DFT results

Task: estimate the PBE0-D3(BJ)//ωB97X-D3(BJ) result for an intermediate of the gas-phase protolysis WH2Cp2 + PH3 → WH2(PH2)Cp + CpH (on the singlet surface, with no reacting bonds present except the existing W–C and the new W–P) (remark: not checked against measurements).
Answer: H_rel (298 K, separated reactants as zero) 127.4 kJ mol⁻¹

Task: estimate the rev-vdW-DF2 result for the band of the symmetric N-C stretch of CH3 bonded to N (3 modes per cell) at the reacting site after the step N-H* + Hf(NMe2)4 → N-Hf(NMe2)3* + HNMe2 on NH2/NH-terminated β-Si3N4(10-10) (4.5 NH2 nm⁻², 4.5 NH nm⁻²) (simulation cell of 1.3 nm²) (remark: not checked against measurements; the product may have lower forms).
Answer: IR intensity per cell from the dynamic dipole normal to the surface 26 km/mol